Compound  Symmetry  Case  Method  Remark  Result  lab value
apatite pentacalcium fluoride triphosphate  -  -  r²SCAN  -  wavenumber of the most intense Raman band 958 1/cm; area % of the strongest Raman peak 41; Raman scattering efficiency S of the strongest mode 49 ×10⁻⁹ per cm per sr; total Raman scattering efficiency S 120 ×10⁻⁹ per cm per sr; Tr(ε_∞)/3 2.76  electronic permittivity 2.66 (apatite, in the basal plane)
silver hexafluorogermanate  P2_1/c  conduction-band electrons  HSE06 + spin-orbit coupling  -  (S²σ/τ)_max at T = 300 K 3.0 ×10¹⁰ W/(m K² s); (S²σ/τ)_max at T = 600 K 8.3 ×10¹⁰ W/(m K² s); (S²σ/τ)_max at T = 900 K 15 ×10¹⁰ W/(m K² s)  -
caesium uranate  I4/mmm  conduction-band electrons  r2SCAN + spin-orbit coupling  The undoped crystal's own electrons and holes change the coefficient by 10 μV/K or more up to 10¹⁸ per cm³ at 900 K, and the second set's often at heavier doping and lower temperature too. Those values hang on the gap, and on giving electrons and holes the same relaxation time. r2SCAN usually makes a gap too narrow. HSE06 gives these bands a gap of 3.00 eV; The electrons are so heavy that they may hop rather than move in bands, which the calculation assumes  Seebeck coefficient at 300 K and a carrier concentration of 1e+18 cm⁻³ -729 uV/K; Seebeck coefficient at 300 K and a carrier concentration of 1e+19 cm⁻³ -531 uV/K; Seebeck coefficient at 300 K and a carrier concentration of 1e+20 cm⁻³ -334 uV/K; Seebeck coefficient at 300 K and a carrier concentration of 1e+21 cm⁻³ -151 uV/K  -
MgKSb  P4/nmm  -  r2SCAN + spin-orbit coupling  -  thermopower S (undoped, a direction, 900 K) -375 uV/K; intrinsic c-axis thermopower at 900 K -989 uV/K  -
Zn2MgO3  Imm2  evaluated at temperature T = 600 K  r²SCAN  -  phonon thermal conductivity in the a direction inside one 100 nm grain 12 W m-1 K-1; b-axis lattice thermal conductivity of a single 100 nm grain 7.7 W m-1 K-1; lattice contribution to the thermal conductivity along c within one grain of size 100 nm 8.2 W m-1 K-1  -
ZnMgTe2  Cm  valence-band holes  HSE06 + spin-orbit coupling  -  Seebeck coefficient at 900 K and a carrier concentration of 1e+18 cm⁻³ 648 uV/K; Seebeck coefficient at 900 K and a carrier concentration of 1e+19 cm⁻³ 450 uV/K; Seebeck coefficient at 900 K and a carrier concentration of 1e+20 cm⁻³ 258 uV/K; Seebeck coefficient at 900 K and a carrier concentration of 1e+21 cm⁻³ 94 uV/K  -
Ru3LaB2  P6/mmm  -  r²SCAN  -  α_a (300 K) 9.8 ×10⁻⁶ K⁻¹; coefficient of linear thermal expansion (CLTE) parallel to b at 300 K 9.8 ×10⁻⁶ K⁻¹; coefficient of thermal expansion (CTE) in the c direction at 300 K 7.7 ×10⁻⁶ K⁻¹  -
GdLa15O24  C2  -  r²SCAN  -  specific heat capacity at constant volume c_V (T = 298 K) 0.329 J/(g K)  -